Computed values

crystal, case, functional, remark, result
gaseous Ru(tfac)2, tfac: trifluoroacetylacetonato, PBE0-D3(BJ), -, "magnitude of the dipole moment 0.00 D; orbital energy of the HOMO -6.06 eV; theoretical HOMO-LUMO energy gap 3.31 eV; zero-point correction 475.2 kJ/mol; standard absolute molar entropy, 298 K 638 J/(mol K); strongest IR band position (harmonic) 1633 cm-1"
adsorbed HCl on Mo(110) with preadsorbed Cl at 8.9 atoms/nm², surface cell area 1.12 nm², rev-vdW-DF2, this method missed its lab check on clean surfaces; an adsorbed state may be short-lived; it binds differently on the clean surface, change in adsorption energy relative to the clean surface (positive = weaker binding) 0.17 eV
amorphous Ga2O3, "O atom (bonded to 3 Ga; 2.49 Å from the defect) at an O vacancy holding one H (charge +1; as H on metal; the missing O was bonded to 3 Ga; nearest metals Ga at 1.8 Å, Ga at 1.8 Å, Ga at 2.6 Å, Ga at 3.1 Å and Ga at 3.4 Å)", LAK on r²SCAN geometries, such values missed their lab check; a learned potential made the glass, ¹⁷O QCC (C_Q) 5.24 MHz
[GeF(OH)5]²⁻ dissolved in water, singlet octahedral complex, B3LYP-D4/C-PCM with no outer waters, -, Ge–F bond distance 1.899 Å; shortest germanium–hydroxide bond length 1.898 Å; longest Ge–OH bond length 1.920 Å